Computed values

r2SCAN+rVV10 predicts that a surface Mo atom (bonded to 10 Mo, and to 2 C and Co of the adsorbate; 0.1 Å below the adsorbate-free surface's top heavy atom; one of 2 alike) beside the adsorbed product of the step CCTBA → CO* + C11H10Co2O5* (CCTBA dissociates at its Co-C bond) on bare Mo(110) slab (surface coverage 0.89 nm⁻²) (remark: the product may have lower forms) has a shortest Mo–Mo bond length of 2.59 angstrom, a maximum bond distance r_max(Mo–Mo) of 3.18 angstrom, a shortest surface–adsorbate Mo–C distance of 2.11 angstrom, a longest Mo–C bond length to the adsorbate of 2.32 angstrom and a substrate–adsorbate bond distance d(Mo–Co) of 2.46 angstrom.